| Formula | System | Functional | Remark | Result |
|---|---|---|---|---|
| hafnium replacing one host atom in the outermost plane of the ruthenium (10-10) surface | - | r²SCAN+rVV10 on rescaled rev-vdW-DF2 geometries | the same calculation in rev-vdW-DF2 missed its lab check on pure metals | E_sub (Hf replacing Ru, solid Hf and Ru as references) -1.90 eV; segregation energy relative to the equivalent site 4.6 Å below the surface (negative if this site is favored) -1.11 eV |
| WSi2(112) (tetragonal, Si termination) with C on one top-plane Si site | optimized geometry has C off its nominal site | rev-vdW-DF2 | this method missed its lab check on pure metals | substitutional defect formation energy (μ_C from gaseous CH4 minus 2 H2, μ_Si from bulk solid Si) 2.81 eV; segregation energy relative to the equivalent site 4.4 Å below the surface (negative if this site is favored) -1.61 eV |
| Ni substituting for one Al atom in the outermost atomic layer of Al-terminated Al3Ta(110) | - | r²SCAN+rVV10 on rescaled rev-vdW-DF2 geometries | the same calculation in rev-vdW-DF2 missed its lab check on pure metals | substitutional formation energy referenced to ferromagnetic solid Ni and to solid Al 0.69 eV; segregation energy relative to the equivalent site 5.3 Å below the surface (negative if this site is favored) 0.28 eV |
| Ga in place of one Al atom in the top plane of the Al-terminated θ-CuAl2(001) surface | - | BEEF-vdW on rescaled rev-vdW-DF2 geometries | the same calculation in rev-vdW-DF2 missed its lab check on pure metals; run without spin, though it may be magnetic | substitution energy of Ga for Al (Ga referenced to gas-phase GaH3 minus 3/2 H2, Al to solid Al) -1.56 eV; segregation energy relative to the equivalent site 4.7 Å below the surface (negative if this site is favored) -0.41 eV |
| N_Ti in C49-TiSi2(021) (Si termination, site depth 1.0 Å) | axes a < c < b, N relaxes off the site | rev-vdW-DF2 | this method missed its lab check on pure metals; the real surface would probably be partly covered by its own adatoms; metastable, as a structure with a displaced host atom lies lower | substitution energy of N for Ti (N referenced to gas-phase NH3 minus 3/2 H2, Ti to solid Ti) 2.34 eV; segregation energy relative to the equivalent site 4.5 Å below the surface (negative if this site is favored) -1.36 eV |
| stepped Ir(211) with one top-plane Ir atom replaced by Mn | - | r²SCAN+rVV10 on rescaled rev-vdW-DF2 geometries | the same calculation in rev-vdW-DF2 missed its lab check on pure metals | substitutional defect formation energy E_f (μ_Mn from the isolated atom, μ_Ir from the elemental solid) -4.93 eV; segregation energy relative to the equivalent site 4.6 Å below the surface (negative if this site is favored) -0.66 eV |
| substitutional In at the Ni site 4.0 Å below the Ni/Si-terminated NiSi(111) surface | axis convention b < a < c | RPBE on rescaled rev-vdW-DF2 geometries | the same calculation in rev-vdW-DF2 missed its lab check on pure metals; metastable, as a structure with a displaced host atom lies over 1 eV lower | formation energy of substitutional In on the Ni site relative to InH3(g) − 3/2 H2(g) and ferromagnetic Ni(s) 1.80 eV |
| Cu in place of one Rh atom 2.2 Å below the stepped Rh(211) surface | - | BEEF-vdW on rescaled rev-vdW-DF2 geometries | the same calculation in rev-vdW-DF2 missed its lab check on pure metals | E_sub (Cu replacing Rh, solid Cu and Rh as references) 0.10 eV; segregation energy relative to the equivalent site 4.5 Å below the surface (negative if this site is favored) -0.26 eV |
| substitutional Zr at the Mo site 3.1 Å below the Si-terminated (112) surface of tetragonal MoSi2 | - | r²SCAN+rVV10 on rescaled rev-vdW-DF2 geometries | the same calculation in rev-vdW-DF2 missed its lab check on pure metals | E_sub (Zr replacing Mo, solid Zr and Mo as references) 0.86 eV; segregation energy relative to the equivalent site 5.0 Å below the surface (negative if this site is favored) -0.55 eV |
| F in place of one Si atom in the top plane of the Si-terminated TaSi2(10-12) surface | F relaxes off the site | r²SCAN+rVV10 on rescaled rev-vdW-DF2 geometries | the same calculation in rev-vdW-DF2 missed its lab check on pure metals | E_sub (F from HF(g) − ½H2(g), Si to Si(s)) -0.63 eV; segregation energy relative to the equivalent site 4.2 Å below the surface (negative if this site is favored) -3.65 eV |
| substitutional C at the Si site 5.0 Å below the Si/Ti-terminated TiSi(210) surface | axes b < c < a | rev-vdW-DF2 | this method missed its lab check on pure metals | substitutional defect formation energy (μ_C from gaseous CH4 minus 2 H2, μ_Si from bulk solid Si) 2.81 eV |
| I in place of one Si atom 6.1 Å below the Si-terminated CoSi2(111) surface | - | rev-vdW-DF2 | this method missed its lab check on pure metals; the thin clean slab is slightly more stable with its upper planes slid | E_sub (I from HI(g) − ½H2(g), Si to Si(s)) 3.29 eV |
| Ge_Ru defect 4.2 Å beneath the Al/Ru-terminated (110) surface of RuAl | - | BEEF-vdW on rescaled rev-vdW-DF2 geometries | the same calculation in rev-vdW-DF2 missed its lab check on pure metals | E_sub (Ge replacing Ru, solid Ge and Ru as references) 1.09 eV |
| rhodium replacing one host atom in the outermost plane of the molybdenum (110) surface | - | BEEF-vdW on rescaled rev-vdW-DF2 geometries | the same calculation in rev-vdW-DF2 missed its lab check on pure metals | E_sub (Rh replacing Mo, solid Rh and Mo as references) -0.48 eV; segregation energy relative to the equivalent site 4.4 Å below the surface (negative if this site is favored) -1.03 eV |
| As in place of one Ir atom 4.4 Å below the Al/Ir-terminated IrAl(110) surface | - | rev-vdW-DF2 | this method missed its lab check on pure metals | substitution energy of As for Ir (As referenced to gas-phase AsH3 minus 3/2 H2, Ir to solid Ir) 2.68 eV |
| molybdenum replacing one host atom in the outermost plane of the copper (111) surface | - | rev-vdW-DF2 | this method missed its lab check on pure metals; magnetic, but relaxed without spin | E_sub (Mo replacing Cu, solid Mo and Cu as references) 2.29 eV; segregation energy relative to the equivalent site 4.1 Å below the surface (negative if this site is favored) 0.44 eV |
| Ge-doped Ta(110) (one substitutional dopant, site 4.6 Å below the surface) | - | BEEF-vdW on rescaled rev-vdW-DF2 geometries | the same calculation in rev-vdW-DF2 missed its lab check on pure metals | E_sub (Ge replacing Ta, solid Ge and Ta as references) -0.25 eV |
| substitutional C at the Al site 4.1 Å below the Al/Co-terminated CoAl(110) surface | optimized geometry has C off its nominal site | rev-vdW-DF2 | this method missed its lab check on pure metals | substitutional defect formation energy (μ_C from gaseous CH4 minus 2 H2, μ_Al from bulk solid Al) 4.82 eV |
| Ga substituting for one Si atom in the top layer of the Co/Si-terminated CoSi(100) surface | - | r²SCAN+rVV10 on rescaled rev-vdW-DF2 geometries | the same calculation in rev-vdW-DF2 missed its lab check on pure metals; the slab may have a lower magnetic state; the clean slab may be magnetic | substitution energy of Ga for Si (Ga referenced to gas-phase GaH3 minus 3/2 H2, Si to solid Si) -1.15 eV |
| Cu in place of one Co atom in the top plane of the ferromagnetic Co(0001) surface | - | r²SCAN+rVV10 on rescaled rev-vdW-DF2 geometries | the same calculation in rev-vdW-DF2 missed its lab check on pure metals | energy to replace one cobalt atom with copper, using solid copper and ferromagnetic solid cobalt as reservoirs 0.16 eV; segregation energy relative to the equivalent site 4.0 Å below the surface (negative if this site is favored) -0.32 eV |
| one boron atom incorporated on the platinum sublattice of PtSi at 1.0 Å below the silicon-terminated (011) face | axis convention b < a < c | r²SCAN+rVV10 on rescaled rev-vdW-DF2 geometries | the same calculation in rev-vdW-DF2 missed its lab check on pure metals; a host atom moved far off its site | substitution energy of B for Pt (B referenced to gas-phase BH3 minus 3/2 H2, Pt to solid Pt) 1.51 eV; segregation energy relative to the equivalent site 4.0 Å below the surface (negative if this site is favored) -0.12 eV |
| Cl_Ta in ε-TaN(10-11) (N termination, site depth 3.3 Å) | - | BEEF-vdW on rescaled rev-vdW-DF2 geometries | the same calculation in rev-vdW-DF2 missed its lab check on pure metals | E_sub (Cl from HCl(g) − ½H2(g), Ta to Ta(s)) 6.32 eV |
| Al-for-Ta substitution in amorphous Ir45Ta55 | site-averaged | PBEsol on r²SCAN geometries | not checked against measurements; a learned potential made the glass; only 2 sites gave a value | ΔE_sub, reference: bulk Al, bulk Ta -0.50 eV |
| substitutional S at the Al site 4.3 Å below the Al/Rh-terminated RhAl(110) surface | - | BEEF-vdW on rescaled rev-vdW-DF2 geometries | the same calculation in rev-vdW-DF2 missed its lab check on pure metals | substitution energy of S for Al (S referenced to gas-phase H2S minus H2, Al to solid Al) 3.93 eV |
| In-doped Pd(100) (one substitutional dopant, site 3.9 Å below the surface) | - | rev-vdW-DF2 | this method missed its lab check on pure metals | substitution energy of In for Pd (In referenced to gas-phase InH3 minus 3/2 H2, Pd to solid Pd) -4.02 eV |
| Ta_Sc defect 2.6 Å beneath the Al/Sc-terminated (111) surface of Al3Sc | - | RPBE on rescaled rev-vdW-DF2 geometries | the same calculation in rev-vdW-DF2 missed its lab check on pure metals | E_sub (Ta replacing Sc, solid Ta and Sc as references) 0.67 eV; segregation energy relative to the equivalent site 4.9 Å below the surface (negative if this site is favored) -0.17 eV |
| Ni_Al in Al3Ti(110) (Al termination, depth 1.1 Å) | - | r²SCAN+rVV10 on rescaled rev-vdW-DF2 geometries | the same calculation in rev-vdW-DF2 missed its lab check on pure metals | substitutional formation energy referenced to ferromagnetic solid Ni and to solid Al 0.82 eV; segregation energy relative to the equivalent site 4.0 Å below the surface (negative if this site is favored) -0.26 eV |
| Mg-for-Ta substitution in amorphous Ta36Si14N50 | site-averaged | PBEsol on r²SCAN geometries | not checked against measurements; a learned potential made the glass; only 1 site gave a value | ΔE_sub, reference: bulk Mg, bulk Ta 0.22 eV |
| S in place of one W atom 2.2 Å below the W(110) surface | - | BEEF-vdW on rescaled rev-vdW-DF2 geometries | the same calculation in rev-vdW-DF2 missed its lab check on pure metals | substitution energy of S for W (S referenced to gas-phase H2S minus H2, W to solid W) 2.60 eV; segregation energy relative to the equivalent site 4.4 Å below the surface (negative if this site is favored) 0.08 eV |
| I in place of one Si atom in the top plane of the Si-terminated MnP-type RhSi(011) surface | off-site relaxation of I, indices for a cell with b < a < c | rev-vdW-DF2 | this method missed its lab check on pure metals | E_sub (I from HI(g) − ½H2(g), Si to Si(s)) -0.44 eV |
| In-doped Pt(111) (one substitutional dopant, site 4.6 Å below the surface) | - | BEEF-vdW on rescaled rev-vdW-DF2 geometries | the same calculation in rev-vdW-DF2 missed its lab check on pure metals | substitution energy of In for Pt (In referenced to gas-phase InH3 minus 3/2 H2, Pt to solid Pt) -3.42 eV |
| B-substituted NiAl(110) (one Al replaced in the terminating Al/Ni plane) | - | RPBE on rescaled rev-vdW-DF2 geometries | the same calculation in rev-vdW-DF2 missed its lab check on pure metals | substitution energy of B for Al (B referenced to gas-phase BH3 minus 3/2 H2, Al to solid Al) 1.27 eV; segregation energy relative to the equivalent site 4.2 Å below the surface (negative if this site is favored) -0.04 eV |